Simulation summary

compound & symmetry & functional & result \\
\hline
orthorhombic Mg$_{8}$AuGa$_{2}$ & #71 & r2SCAN meta-GGA & R at λ = 450 nm 75 %; R at λ = 550 nm 74 %; R at λ = 633 nm 72 %; R at λ = 650 nm 72 % \\
hexagonal ScCu$_{2}$Zn & #194 & r2SCAN meta-GGA & resistivity–mean free path product along the worst axis 12.9 ×10⁻¹⁶ Ω m² \\
Sr5Zn2Ga5 & C2/m & r2SCAN meta-GGA & nearest-neighbour bond length d(Zn–Ga) 2.57 Å; nearest-neighbour Ga–Ga distance 2.72 Å; nearest-neighbour bond length d(Sr–Zn) 3.25 Å \\
BaAl2Se2S2 & Cccm & r²SCAN+rVV10 & m$_{h}$* (∥ c) 0.41 m_e; hole effective mass along the a axis 1.5 m_e; hole effective mass along [010] 8.8 m_e \\